Calculated properties

- La₄Pd₃Rh (#8), Cc order: PET-MAD-S 1.6 (machine-learned potential) VRH shear modulus G 13.95 GPa, E_VRH 38.74 GPa, frequency of the highest optical mode at Γ in the computed cell 133.8 1/cm, energy relative to the Cm ordering -6.812 meV/atom, ν_VRH 0.389, polycrystalline longitudinal elastic wave velocity v_l 3.046 km/s